{"formula": "reaction Ni(PF3)4(g) + SiH3N(CH3)2(g) → NiSi(s) + 4 PF3(g) + CH3NCH2(g) + 2 H2(g)", "xc": "optB88-vdW//rev-vdW-DF2", "remark": "this method missed its lab check, putting depositions too far uphill", "reaction free energy with each gas at 1 bar (200 °C) [eV]": -1.60, "reaction free energy with each gas at 1 bar (300 °C) [eV]": -2.31, "reaction free energy with each gas at 1 bar (400 °C) [eV]": -3.02}
{"formula": "reaction 1/2 [RhCl(CO)2]2(g) + 1/10 Si2H6(g) → Rh(s) + 1/5 SiCl2(g) + 2 CO(g) + 3/5 HCl(g)", "xc": "optB88-vdW//rev-vdW-DF2", "remark": "this method missed its lab check, putting depositions too far uphill", "reaction free energy with each gas at 1 bar (200 °C) [eV]": 0.03, "reaction free energy with each gas at 1 bar (300 °C) [eV]": -0.28, "reaction free energy with each gas at 1 bar (400 °C) [eV]": -0.57}
{"formula": "reaction Ni(PF₃)₄(g) + 2 SiH₂Cl₂(g) → NiSi₂(s) + 4 PF₃(g) + 4 HCl(g)", "xc": "r2SCAN+rVV10//rev-vdW-DF2", "remark": "this method missed its lab check, putting depositions too far uphill", "reaction free energy with each gas at 1 bar (300 °C) [eV]": 0.11, "reaction free energy with each gas at 1 bar (400 °C) [eV]": -0.59}
{"formula": "the reaction 1/2 [Cu(Me-amd)]2(g) → Cu(s) + CH3CHNCH3(g) + HCN(g) + 1/2 H2(g)", "case": "Me-amd: N,N'-dimethylacetamidinate", "xc": "RPBE//rev-vdW-DF2", "remark": "this method missed its lab check, putting depositions too far uphill", "reaction free energy with each gas at 1 bar (200 °C) [eV]": -0.77, "reaction free energy with each gas at 1 bar (300 °C) [eV]": -1.09, "reaction free energy with each gas at 1 bar (400 °C) [eV]": -1.40}
{"formula": "reaction 1/2 [RhCl(CO)2]2(g) + 1/2 [AlCl3]2(g) + 2 H2(g) → RhAl(s) + 2 CO(g) + 4 HCl(g)", "xc": "rev-vdW-DF2", "remark": "this method missed its lab check, putting depositions too far uphill", "reaction free energy with each gas at 1 bar (300 °C) [eV]": 0.57, "reaction free energy with each gas at 1 bar (400 °C) [eV]": 0.15}
{"formula": "reaction 2 RuH2(PF3)4(g) + 3 SiHCl3(g) + H2(g) → Ru2Si3(s) + 8 PF3(g) + 9 HCl(g)", "xc": "optB88-vdW//rev-vdW-DF2", "remark": "this method missed its lab check, putting depositions too far uphill", "reaction free energy with each gas at 1 bar (200 °C) [eV]": 0.22}